Calculations on the (110) surface plane of monoclinic Ir3Se2Te4 [#12] (11.6 Å film) with r2SCAN yield an avg. NN distance r_NN of 2.515 Å, a slab thickness d between the centres of the outermost atoms of 11.22 Å and a separation of the closest pair of atoms of 2.329 Å.